DFT results

[PBEsol ΔSCF on r2SCAN+rVV10 geometries] bare Ru(0001), C atom (in CH3; bonded to 3 H, and to 3 Ru of the surface) of reacted SiMe3(OEt) (split into C4H11OSi (on Ru) and CH3 (on Ru)), coverage 0.99 per nm² (remark: its lab check passed, but had no case like this; other products may be lower): C 1s core-level binding energy relative to E_F (calibrated against one experimental peak) = 284.20 eV
[r2SCAN ΔSCF on r2SCAN+rVV10 geometries] bare W(110), C atom (in C2H6Al; bonded to 3 H and Al) of reacted AlMe2Cl (split into C2H6Al (on W) and Cl (on W)), coverage 0.88 per nm² (remark: its lab check passed, but had no case like this; other products may be lower): C 1s core-level binding energy relative to E_F (calibrated against one experimental peak) = 283.20 eV
[r2SCAN ΔSCF on r2SCAN+rVV10 geometries] clean NiSi(010) surface (indexed in Pnma with b as the shortest axis), C atom (in C8H13Pt; bonded to 3 H and C) of reacted Pt(MeCp)Me3 (split into C8H13Pt (on Si) and CH3 (on Si)), adsorbate coverage of 0.89 per nm² (remark: its lab check passed, but had no case like this; the thin slab distorts; the surface is metastable, as it has a lower form; other products may be lower; the hole is probably overscreened in this small cell; a charge-transfer final state, so the main line may lie higher): C 1s core-level binding energy relative to E_F (calibrated against one experimental peak) = 285.82 eV
[HSE06 ΔSCF on r2SCAN+rVV10 geometries] hydroxylated α-Al2O3(0001) surface with 15.3 bridging OH groups per nm², C atom (in C7H9Ru; bonded to 2 H and 2 C) of the adsorbed product of the step O-H* + Ru(EtCp)2 → O-Ru(EtCp)* + EtCpH, adsorbate coverage of 0.73 per nm² (remark: its lab check passed, but had no case like this; the product may have lower forms): E_B(C 1s) (adsorbate-free surface E_vac = 0, calibrated to one experimental line) = 289.51 eV
[r2SCAN ΔSCF on r2SCAN+rVV10 geometries] am-SiO2 with a surface OH concentration of 4.1 per nm², C atom (in a molecule with no bond to the surface; bonded to 2 H and 2 C; one of 2 alike) of intact adsorbed 3-hexyne, adsorbate coverage of 0.69 per nm² (remark: its lab check passed, but had no case like this; one small patch, and a learned potential made the glass; the surface is metastable, as it has a lower form): E_B(C 1s) (adsorbate-free surface E_vac = 0, calibrated to one experimental line) = 291.14 eV
[HSE06 ΔSCF on r2SCAN+rVV10 geometries] clean (-111) face of HfO2 in the monoclinic phase, C atom (in C2H6N; bonded to 3 H and N; C-N 1.47 Å) of the adsorbed product of the step SiMe3(NMe2) → SiMe3* + NMe2*, adsorbate coverage of 0.76 per nm² (remark: its lab check passed, but had no case like this; the product may have lower forms): E_B(C 1s) (adsorbate-free surface E_vac = 0, calibrated to one experimental line) = 290.04 eV
[r2SCAN ΔSCF on r2SCAN+rVV10 geometries] adsorbate-free Ir(111), C atom (in C8H13Pt; bonded to 3 H and Pt; one of 2 alike) of the adsorbed product of the step Pt(MeCp)Me3 → Pt(MeCp)Me2* + Me*, adsorbate coverage of 0.98 per nm² (remark: its lab check passed, but had no case like this; the product may have lower forms): C 1s core-level binding energy relative to E_F (calibrated against one experimental peak) = 283.04 eV
[PBEsol ΔSCF on r2SCAN+rVV10 geometries] gaseous (2,4-dimethylpentadienyl)(ethylcyclopentadienyl)ruthenium (Ru(EtCp)(dmpd)), C atom (bonded to 3 H and C; C-C 1.52 Å), gas phase, single molecule (remark: its lab check passed, but lacked some of these elements): binding energy E_b of the carbon 1s level with respect to the vacuum level on a scale anchored to one measured peak = 290.24 eV, carbon 1s core-electron binding energy shift (ΔCEBE) from C bonded to 4 H in gaseous CH4 = -0.60 eV
[HSE06 ΔSCF on r2SCAN+rVV10 geometries] gaseous (1,5-cyclooctadiene)(ethylcyclopentadienyl)iridium (Ir(EtCp)(cod)), C atom (bonded to H, 2 C and Ir; C-C 1.44 to 1.53 Å, C-Ir 2.11 Å; one of 4 alike), gas phase, single molecule (remark: its lab check passed, but lacked some of these elements): binding energy E_b of the carbon 1s level with respect to the vacuum level on a scale anchored to one measured peak = 289.36 eV, carbon 1s core-electron binding energy shift (ΔCEBE) from C bonded to 4 H in gaseous CH4 = -1.48 eV
[r2SCAN ΔSCF on r2SCAN+rVV10 geometries] bare Mo(110), C atom (in C10H14CuO4; bonded to O and 2 C, and to 2 Mo of the surface) of the adsorbed product of the step Cu(acac)2 → Cu(acac)* + acac*, coverage 0.89 per nm² (remark: its lab check passed, but had no case like this; the product may have lower forms): C 1s core-level binding energy relative to E_F (calibrated against one experimental peak) = 285.51 eV
[r2SCAN ΔSCF on r2SCAN+rVV10 geometries] clean RuAl(110) surface, C atom (bonded to 3 H and Si; one of 3 alike) of intact adsorbed SiMe3Cl, adsorbate coverage of 1.00 per nm² (remark: its lab check passed, but had no case like this; at best metastable, as a reacted form is lower; the hole is probably overscreened in this small cell; a charge-transfer final state, so the main line may lie higher): C 1s core-level binding energy relative to E_F (calibrated against one experimental peak) = 285.43 eV
[r2SCAN ΔSCF on r2SCAN+rVV10 geometries] gaseous 1,3-diisopropyltriazene (Htriaz), C atom (bonded to H, N and 2 C; C-N 1.46 Å, C-C 1.52 to 1.53 Å), gas phase, single molecule: binding energy E_b of the carbon 1s level with respect to the vacuum level on a scale anchored to one measured peak = 291.70 eV, carbon 1s core-electron binding energy shift (ΔCEBE) from C bonded to 4 H in gaseous CH4 = 0.86 eV, initial-state term of ΔE_B(C 1s) relative to C attached to 4 H in CH4 gas = 1.84 eV, screening contribution to the C 1s binding energy shift with respect to C bound to 4 H atoms in gaseous CH4 = -0.98 eV
[r2SCAN ΔSCF on r2SCAN+rVV10 geometries] Si(100)-(2×1) with two F atoms per dimer, one at each end, C atom (bonded to H and 2 C; one of 3 alike) of intact adsorbed pyridine, adsorbate coverage of 0.85 per nm² (remark: at best metastable, as a reacted form is lower; less sure, as electrons probably drifted into a level that the hole pulls down): E_B(C 1s) (adsorbate-free surface E_vac = 0, calibrated to one experimental line) = 291.70 eV
[RPBE ΔSCF on r2SCAN+rVV10 geometries] adsorbate-free Cu(111), C atom (in C2H6N; bonded to 3 H and N; one of 2 alike) of the adsorbed product of the step SiMe3(NMe2) → SiMe3* + NMe2*, adsorbate coverage of 1.14 per nm² (remark: its lab check passed, but had no case like this; the product may have lower forms): C 1s core-level binding energy relative to E_F (calibrated against one experimental peak) = 284.94 eV
[r2SCAN ΔSCF on r2SCAN+rVV10 geometries] gaseous bis(1-dimethylamino-2-methyl-2-propoxo)germanium (Ge(dmamp)2), C atom (bonded to O and 3 C; C-O 1.41 Å, C-C 1.53 to 1.56 Å), gas phase, single molecule: binding energy E_b of the carbon 1s level with respect to the vacuum level on a scale anchored to one measured peak = 291.27 eV, carbon 1s core-electron binding energy shift (ΔCEBE) from C bonded to 4 H in gaseous CH4 = 0.43 eV, initial-state term of ΔE_B(C 1s) relative to C attached to 4 H in CH4 gas = 1.85 eV, screening contribution to the C 1s binding energy shift with respect to C bound to 4 H atoms in gaseous CH4 = -1.42 eV
[PBEsol ΔSCF on r2SCAN geometries] TiN(001)/a-HfO2/a-SiO2/TiN(001) with 1.7 nm⁻² of excess O, added C atom (bonded to 1 Ti at 1.87 Å and 2 Hf at 2.00 to 2.08 Å; 2.1 Å into the amorphous HfO2 from the electrode's outer plane) at C on O's site (2.1 Å into the amorphous HfO2 from the electrode's outer plane) in a stack (remark: atoms' shifts narrowly missed their lab check; one small model of the interface; includes a wider rearrangement of the stack; the oxide's binding energies are probably too high): C 1s core-level binding energy referenced to E_F and calibrated against one experimental peak = 281.01 eV